compound	symmetry	system	functional	remark	¹⁴N Fermi contact hyperfine constant [MHz]	dipolar hyperfine coupling T of ¹⁴N (A∥ = A_iso + 2T) [MHz]
alpha-Al2O3	R-3c	Mg on Al's site next to N on O's site, charge +3, spin 1/2, about C1 symmetry, nucleus: N with 2 O at 1.34 to 1.35 Å and 1 Mg at 2.11 Å, part of the defect and with the most spin	r2SCAN on HSE06 geometries	in a test radical the isotropic part was over 25% off the all-electron value	56.8	40.6